First-principles data

Within rev-vdW-DF2 on r2SCAN+rVV10 geometries, the reaction Y-O + H2O → Y-OH + H-O of one molecule with one Y-O bond in vitreous Y2Si2O7 (at one 2.26 Å bond picked for a low product, with the attacked Y bonded to 8 O, and the leaving O to 1 Si and 2 Y at angles of 98° and 141° to the bond) (remark: the same calculation in r2SCAN+rVV10 missed its lab check on reaction energies; a learned potential made the glass; other bonds change too; the search is unsure in glasses with a metal; the attacked bond doesn't fully break) is found to have an energy of the product minus that of the free molecule plus the empty glass of -1.46 eV. Within r2SCAN + a Boltzmann size-effect model, tetragonal Al3Zr (top-surface normal (111), J ∥ [1-10], single crystal, specularity parameter 0, D0_23 type) (remark: not checked against measurements; its bulk resistivity comes from a calculation that missed its lab check) is found to have a resistivity of a 5 nm wide square wire at 295 K of 28.9 μΩ·cm, a resistivity of a 10 nm wide square wire at 295 K of 19.9 μΩ·cm and a resistivity of a 20 nm wide square wire at 295 K of 14.5 μΩ·cm. Within optB88-vdW//rev-vdW-DF2, the reaction Hf(CH2)* → Hf* + CH2* on Hf/N-terminated HfN(100) (remark: this method puts whole depositions too far uphill; the program warned about an electronic state) is found to have a ΔrE for separately adsorbed species of 1.44 eV. solid Ce(C5HMe4)3 (C5HMe4 has SMILES Cc1c(C)c(C)[cH-]c1C) (molecular crystal, space group R-3, 2 formula units per primitive cell) was studied in rev-vdW-DF2 (remark: this method missed its lab check on differences between like compounds), where its zero-point energy difference (gas − solid) equals -3.5 kJ/mol. A Ga atom (bonded to 5 O; 3.59 Å from the defect) at an O vacancy holding one H (charge +1; as H on metal; the missing O was bonded to 3 In and 1 Zn; nearest metals In at 2.1 Å, In at 2.3 Å, In at 2.4 Å, Zn at 2.4 Å and Zn at 3.0 Å) in amorphous InGaZnO4 was studied in LAK on r2SCAN geometries (remark: such values missed their lab check; a learned potential made the glass), where its ⁷¹Ga QCC (C_Q) equals -19.5 MHz. Al-doped rutile TiO2 with 2 Al replacing Ti and 1 O vacancy per 16 formula units (lowest arrangement found, (001) film clamped to the lattice of RuO2, space group Fmm2, the ideal rutile cell's axes a ≤ b) was studied in DFT (LDA) (remark: not checked against measurements; the rutile cell can't hold a distortion that may lower it; functionals disagree on whether it's polar; undoped rutile TiO2 comes out much too soft; includes local shifts around the defects), where its average polar displacement of Ti along a equals 0.030 Å, its average polar shift of Ti in the b direction equals 0.030 Å and its average polar displacement of Ti along c equals 0.000 Å. a pair of neutral Ti and Ru atoms in vacuum (lowest-energy state found, separate α and β spatial orbitals) was studied in scalar-relativistic PBE0 (remark: unlike r2SCAN's), where its number of unpaired electrons (nα − nβ) at r = 0.45 Å equals 2 and its number of unpaired electrons (nα − nβ) at r = 0.5 Å equals 2. A free-standing (111) slab, 1.24 nm thick, of Cu (Fm-3m) (thickness: 6 atomic layers, adsorbate: F (ordered, top side only), coverage: 9 atoms/nm²) was studied in DFT (r2SCAN) (remark: this method missed its lab check on elements' work functions), where its work function Φ averaged over both faces equals 5.70 eV.